DFT results

compound & case & theory & remark & leaving-group distance d(Si–O_lg) at the attacked Si [Å] & internuclear distance r between the attacked silicon and the chlorine of the attacking molecule [Å] & distance between the Cl of the molecule and the transferred H [Å] & interatomic distance between the departing O and the migrating H [Å] \\
\hline
amorphous carbon-doped silicon oxide (SiCOH) with a methyl/Si molar ratio of two thirds (represented by Si$_{27}$C$_{18}$O$_{45}$H$_{54}$) & reaction Si-O + HCl → Si-Cl + H-O of one molecule with one Si-O bond, at one 1.64 Å bond picked for a low product, with the attacked Si bonded to 3 O and 1 C, and the leaving O to 2 Si at an angle of 140° to the bond, in the product & r²SCAN+rVV10 & the glass is a bond-switching model & 3.82 & 2.05 & 3.21 & 0.97 \\